DFT results

trigonal SnGeTe₃ (space group P3̄1m), neutral vacancy on the Sn sublattice (V_Sn), 30-atom supercell, elemental reference states / MACE-MPA-0 (machine-learned potential) (remark: doubtful: it includes the strain energy of another functional's geometry) / formation enthalpy 1.60 eV
Tl2MnSnTe4 (space group I-42m), neutral Te-on-Sn antisite, 32-atom cell, from the pure elements / LDA (remark: not the ground state; doubtful: it includes the strain energy of another functional's geometry) / formation enthalpy 1.31 eV
LaYAuSi3 (space group Fmmm), neutral Si-on-Au antisite, 24-atom cell, from the pure elements / HSE06 (remark: doubtful: it includes the strain energy of another functional's geometry) / formation enthalpy 1.49 eV
cubic MoFe₄Pt (space group F4̄3m), neutral Fe-on-Pt antisite (Fe_Pt), 24-atom supercell, elemental reference states / PBEsol (remark: doubtful) / formation enthalpy 1.03 eV
rhombohedral CdZn₆Se₃Te₄ (space group R3m), neutral Te-on-Se antisite (Te_Se) (site 1 of 3), 42-atom supercell, elemental reference states / PBEsol (remark: doubtful: it relaxed to a cell whose proportions differ from the given one's by over 8%) / formation enthalpy 0.41 eV
tetragonal LaZnSi (space group I4̄m2), neutral interstitial La (Laᵢ), 30-atom supercell, elemental reference states / HSE06 (remark: doubtful: it includes the strain energy of another functional's geometry) / formation enthalpy 3.29 eV
monoclinic Cs₂SnSb₂ (space group C2/c), neutral vacancy on the Sn sublattice (V_Sn), 30-atom supercell, elemental reference states / LDA (remark: doubtful: it includes the strain energy of another functional's geometry) / formation enthalpy 2.30 eV
Sc6Te2Se (space group C2/m), neutral Sc vacancy (next to 2 Se), 27-atom cell, from the pure elements / r²SCAN-L (remark: doubtful: it includes the strain energy of another functional's geometry) / formation enthalpy 0.50 eV
Hf2Ti6C5 (space group Cm), neutral Hf vacancy (3-fold site), 26-atom cell, from the pure elements / SG4 (remark: doubtful: it includes the strain energy of another functional's geometry) / formation enthalpy 4.85 eV
tetragonal Cs₃CdH₅ (space group I4/mcm), neutral vacancy on the H sublattice (V_H) (6-fold site), 36-atom supercell, elemental reference states / LDA (remark: doubtful: it includes the strain energy of another functional's geometry) / formation enthalpy 0.67 eV
tetragonal CrPd₁₄Ga (space group P4/mmm), neutral Cr-on-Pd antisite (Cr_Pd) (site 2 of 5), 32-atom supercell, elemental reference states / HSE06 (remark: doubtful: it includes the strain energy of another functional's geometry) / formation enthalpy -0.75 eV
tetragonal CrMn₂Co (space group P4/mmm), neutral Mn-on-Co antisite (Mn_Co), 32-atom supercell, elemental reference states / PBEsol (remark: doubtful) / formation enthalpy 0.54 eV
rhombohedral RhTe₆Cl₃ (space group R3̄c), neutral interstitial Te (Teᵢ), 40-atom supercell, elemental reference states / optB86b-vdW (remark: doubtful: it includes the strain energy of another functional's geometry) / formation enthalpy 1.02 eV
Ta3Cr8Ga (space group P3m1), neutral Cr vacancy (site 1 of 4), 36-atom cell, from the pure elements / r²SCAN+rVV10 / formation enthalpy 3.02 eV
tetragonal ScPd₄CuGa₂ (space group P4/mmm), neutral vacancy on the Cu sublattice (V_Cu), 32-atom supercell, elemental reference states / BEEF-vdW (remark: doubtful: it includes the strain energy of another functional's geometry) / formation enthalpy 0.45 eV
Bi2SSe2, neutral Se vacancy (6-fold site) in a sheet, 35-atom cell, from the pure elements / GAM (remark: doubtful: it includes the strain energy of another functional's geometry) / formation enthalpy 1.24 eV
orthorhombic Ti₃AuC (space group Cmcm), neutral vacancy on the Au sublattice (V_Au), 30-atom supercell, elemental reference states / r2SCAN / formation enthalpy 2.65 eV
tetragonal Ti₁₀PtSb₅ (space group I422), neutral vacancy on the Ti sublattice (V_Ti) (15-fold site), 32-atom supercell, elemental reference states / r2SCAN / formation enthalpy 1.85 eV
rhombohedral In₂Ga₅As₆Sb (space group R3m), neutral Ga-on-In antisite (Ga_In) (next to 4 As), 42-atom supercell, elemental reference states / r2SCAN / formation enthalpy -0.25 eV
rhombohedral Hf₂NiAl₃ (space group R3̄m), neutral vacancy on the Hf sublattice (V_Hf), 24-atom supercell, elemental reference states / WC (remark: doubtful: it includes the strain energy of another functional's geometry) / formation enthalpy 2.65 eV
monoclinic GaAlPSb (space group P2/m), neutral P-on-Sb antisite (P_Sb), 32-atom supercell, elemental reference states / MACE-MPA-0 (machine-learned potential) / formation enthalpy -0.78 eV
monoclinic Ga₄AsSb₃ (space group Cm), neutral vacancy on the Ga sublattice (V_Ga) (site 4 of 6), 32-atom supercell, elemental reference states / r2SCAN / formation enthalpy 2.53 eV
V6MnCo (space group P4/mmm), neutral Mn-on-Co antisite, 32-atom cell, from the pure elements / PET-OMat-S (machine-learned potential) / formation enthalpy -0.18 eV
Ga2SSe2 (space group Cm), neutral Se vacancy (3-fold site), 30-atom cell, from the pure elements / MS0 (remark: doubtful: it includes the strain energy of another functional's geometry) / formation enthalpy 2.91 eV